When an In atom (neighbours O at 2.13, 2.14, 2.17, 2.22, 2.26 and 2.27 Å; nearest metal In at 3.14 Å; 3.04 Å from the defect) at interstitial H (charge 0; as H on metal; nearest metals Zn at 1.9 Å, Zn at 2.8 Å, Zn at 3.0 Å, In at 3.0 Å and In at 3.1 Å) in amorphous InZnO_x (In/Zn = 5/1) is calculated with LAK on r²SCAN geometries (remark: a learned potential made the glass; this form is never the stable one in HSE06), the net s spin on the atom (in its PAW sphere) is -0.002 electrons, the net p spin on the atom (in its PAW sphere) is -0.002 electrons and the net d spin on the atom (in its PAW sphere) is 0.000 electrons.
When an In atom (neighbours O at 2.04, 2.08, 2.17, 2.17 and 2.32 Å; nearest metal In at 3.15 Å; 4.93 Å from the defect) at an O vacancy (charge +1; the missing O was bonded to 1 In, 1 Ga and 2 Zn; nearest metals Zn at 1.9 Å, Ga at 2.0 Å, In at 2.5 Å, Zn at 2.9 Å and Ga at 3.7 Å) in amorphous InGaZnO<sub>4</sub> cooled from the melt at 3 K/ps is calculated with r²SCAN (remark: a learned potential made the glass; this form is never the stable one in HSE06), the net s spin on the atom (in its PAW sphere) is 0.004 electrons, the net p spin on the atom (in its PAW sphere) is 0.003 electrons and the net d spin on the atom (in its PAW sphere) is 0.001 electrons.
When an O atom (neighbours Zn at 1.94 Å (which has 3 O), Zn at 2.02 Å (4 O), Zn at 2.16 Å (5 O), In at 2.24 Å (6 O); 2.77 Å from the defect) at interstitial H (charge 0; as H on metal; nearest metals Zn at 1.7 Å, Zn at 1.7 Å, Zn at 2.6 Å, Zn at 2.8 Å and Zn at 3.1 Å) in amorphous 2:1:3 indium-gallium-zinc oxide is calculated with r²SCAN (remark: a learned potential made the glass; this form is never the stable one in HSE06), the net s spin on the atom (in its PAW sphere) is 0.002 electrons and the net p spin on the atom (in its PAW sphere) is 0.113 electrons.
We ran HSE06 on r²SCAN geometries on a Zn atom (neighbours O at 1.83, 1.90 and 2.03 Å; H at 1.68 Å; nearest metal Zn at 2.71 Å; 1.68 Å from the defect) at interstitial H (charge 0; as H on metal; nearest metals Zn at 1.7 Å, Zn at 1.8 Å, Zn at 3.0 Å, Zn at 3.1 Å and Zn at 3.3 Å) in amorphous GaZnO_x (Ga/Zn = 1/5) (remark: a learned potential made the glass; this form is never the stable one in HSE06) and found that its net s spin on the atom (in its PAW sphere) is -0.019 electrons, its net p spin on the atom (in its PAW sphere) is 0.016 electrons and its net d spin on the atom (in its PAW sphere) is 0.091 electrons.
When a Ga atom (neighbours O at 1.78, 1.85 and 1.85 Å; nearest metal In at 3.01 Å; 1.67 Å from the defect) at an O vacancy (charge +1; the missing O was bonded to 1 In, 1 Ga and 1 Zn; nearest metals Ga at 1.7 Å, In at 2.0 Å, Zn at 2.5 Å, Ga at 3.2 Å and Ga at 3.5 Å) in amorphous 1:4:1 indium-gallium-zinc oxide is calculated with r²SCAN (remark: a learned potential made the glass; this form is never the stable one in HSE06), the net s spin on the atom (in its PAW sphere) is 0.040 electrons, the net p spin on the atom (in its PAW sphere) is 0.069 electrons and the net d spin on the atom (in its PAW sphere) is 0.017 electrons.
We ran HSE06 on r²SCAN geometries on a Ga atom (neighbours O at 1.81, 1.81, 1.84 and 1.92 Å; nearest metal Zn at 2.90 Å; 3.27 Å from the defect) at an O vacancy (charge +1; the missing O was bonded to 1 Ga and 2 Zn; nearest metals Ga at 1.6 Å, Zn at 1.6 Å, Zn at 2.5 Å, Ga at 3.3 Å and Ga at 3.3 Å) in amorphous Ga-Zn oxide (Ga:Zn = 1:1) (remark: a learned potential made the glass; this form is never the stable one in HSE06) and found that its net s spin on the atom (in its PAW sphere) is 0.002 electrons, its net p spin on the atom (in its PAW sphere) is 0.002 electrons and its net d spin on the atom (in its PAW sphere) is 0.002 electrons.
When an In atom (neighbours O at 2.11, 2.13, 2.16 and 2.18 Å; H at 1.96 Å; nearest metal Ga at 3.40 Å; 1.96 Å from the defect) at an O vacancy holding one H (charge 0; as H on metal; the missing O was bonded to 3 In; nearest metals In at 2.0 Å, In at 2.1 Å, In at 2.1 Å, Ga at 3.5 Å and In at 3.8 Å) in amorphous 3:1:1 indium-gallium-zinc oxide is calculated with r²SCAN (remark: a learned potential made the glass; it may ionize in a larger cell; this form is never the stable one in HSE06), the net s spin on the atom (in its PAW sphere) is 0.004 electrons, the net p spin on the atom (in its PAW sphere) is 0.007 electrons and the net d spin on the atom (in its PAW sphere) is 0.006 electrons.
When an O atom (neighbours Ga at 1.84 Å (which has 3 O), Ga at 1.89 Å (4 O), Ga at 1.99 Å (5 O); 2.83 Å from the defect) at an O vacancy (charge +1; the missing O was bonded to 3 Ga; nearest metals Ga at 1.8 Å, Ga at 1.8 Å, Ga at 2.0 Å, Ga at 3.3 Å and Ga at 3.5 Å) in amorphous In-Ga oxide (In:Ga = 1:5) is calculated with LAK on r²SCAN geometries (remark: a learned potential made the glass; this form is never the stable one in HSE06), the net s spin on the atom (in its PAW sphere) is 0.006 electrons and the net p spin on the atom (in its PAW sphere) is 0.051 electrons.
When a Zn atom (neighbours O at 1.87, 1.93, 2.01 and 2.03 Å; nearest metal Zn at 2.97 Å; 4.43 Å from the defect) at an O vacancy (charge +1; the missing O was bonded to 1 In, 1 Ga and 1 Zn; nearest metals Ga at 1.7 Å, In at 2.3 Å, Zn at 2.4 Å, In at 2.9 Å and Zn at 3.2 Å) in amorphous 4:2:3 indium-gallium-zinc oxide is calculated with HSE06 on r²SCAN geometries (remark: a learned potential made the glass; it may ionize in a larger cell; this form is never the stable one in HSE06), the net s spin on the atom (in its PAW sphere) is 0.003 electrons, the net p spin on the atom (in its PAW sphere) is 0.002 electrons and the net d spin on the atom (in its PAW sphere) is 0.001 electrons.
We ran r²SCAN on a Zn atom (neighbours O at 1.93, 1.93 and 2.04 Å; nearest metal Zn at 2.95 Å; 1.99 Å from the defect) at an O vacancy (charge +1; the missing O was bonded to 2 In and 2 Zn; nearest metals In at 1.7 Å, Zn at 2.0 Å, Zn at 2.3 Å, Ga at 3.0 Å and In at 3.1 Å) in amorphous 1:1:4 indium-gallium-zinc oxide (remark: a learned potential made the glass; this form is never the stable one in HSE06) and found that its net s spin on the atom (in its PAW sphere) is 0.015 electrons, its net p spin on the atom (in its PAW sphere) is 0.021 electrons and its net d spin on the atom (in its PAW sphere) is 0.014 electrons.
We ran LAK on r²SCAN geometries on an O atom (neighbours Ga at 1.81 Å (which has 3 O), Zn at 1.95 Å (4 O), In at 2.03 Å (5 O); 2.79 Å from the defect) at an O vacancy (charge +1; the missing O was bonded to 2 Ga and 1 Zn; nearest metals Ga at 1.9 Å, Zn at 2.6 Å, Ga at 2.9 Å, Zn at 3.1 Å and Zn at 3.2 Å) in amorphous In-Ga-Zn oxide (In:Ga:Zn = 1:1:2) (remark: a learned potential made the glass; this form is never the stable one in HSE06) and found that its net s spin on the atom (in its PAW sphere) is 0.006 electrons and its net p spin on the atom (in its PAW sphere) is 0.058 electrons.
We ran LAK on r²SCAN geometries on an In atom (neighbours O at 2.11, 2.14, 2.18, 2.23 and 2.32 Å; nearest metal Zn at 3.03 Å; 4.65 Å from the defect) at an O vacancy (charge +1; the missing O was bonded to 2 In and 1 Zn; nearest metals In at 1.9 Å, In at 2.0 Å, Zn at 2.1 Å, Zn at 3.4 Å and Zn at 3.4 Å) in amorphous In-Zn oxide (In:Zn = 1:1) (remark: a learned potential made the glass; it may ionize in a larger cell; this form is never the stable one in HSE06) and found that its net s spin on the atom (in its PAW sphere) is 0.005 electrons, its net p spin on the atom (in its PAW sphere) is 0.003 electrons and its net d spin on the atom (in its PAW sphere) is 0.000 electrons.